Within MS1, BaCa₄Bi₂O₂ (Pmm2) (remark: doubtful: the cell and its end members may not have kept one structure) is found to have a ΔE_mix vs. P4/mmm Ba₅Bi₂O₂ and P4/mmm Ca₅Bi₂O₂ of 45.07 meV atom⁻¹.

Within vdW-DF3-opt2, SrMgO₂ (P4/nmm) (remark: doubtful: the cell is unstable against strain in DFT) is found to have an elastic tensor component C11 of -803.0 GPa, an elastic tensor component C12 of 1085 GPa, an elastic tensor component C13 of 36.92 GPa, an elastic tensor component C33 of 196.5 GPa and an elastic tensor component C44 of 46.87 GPa.

CdBe₂S₂Se (C222) was studied in DFT-r2SCAN, where its softest optical mode frequency at q = 0 (negative if unstable) equals 37.42 1/cm, its average electronic part of the relative permittivity equals 7.025 and its zero-frequency electronic refractive index (directional average) equals 2.651.

Within DFT-r2SCAN, LiNbO3-type MgTiO₃ (-1.5% uniaxial strain parallel to [0001]) is found to have an average strain perpendicular to the loading direction of 0.334 %.

Ga₄PBiSb₂ (R3m) was studied in DFT-HSE06, where its mean density of states in a window of roughly ±0.2 eV centred on E_F equals 0.037 states/eV per atom.

K₂PdH₂ (I4/mmm) was studied in DFT-PBEsol, where its bulk modulus B equals 20 GPa.

Within DFT-r2SCAN, Ba₆Se₃TeS₂ (C2/m) (-1% (001) biaxial strain) is found to have a softest optical mode frequency at q = 0 (negative if unstable) of 49.72 1/cm, an average electronic part of the relative permittivity of 4.788 and a zero-frequency electronic refractive index (directional average) of 2.188.

Within DFT-PBEsol, Ca2MgAsSb (Cmc21) (remark: doubtful) is found to have an average electronic part of the relative permittivity of 10.11 and a zero-frequency electronic refractive index (directional average) of 3.179.